At the GGA-PBEsol level, the band of the Si-H stretch of SiH bonded to three Si (one mode per cell) at the reacting site after the step NH3(g) → NH2* + H* (at two bonded surface atoms (bare Si and bare Si)) on H-terminated Si(110) (apart from the reaction site) (1.3 nm² cell) (remark: not checked against measurements; the product may have lower forms; rough, from few k-points) shows an infrared intensity (per cell, summed over both in-plane directions) of 72 km/mol.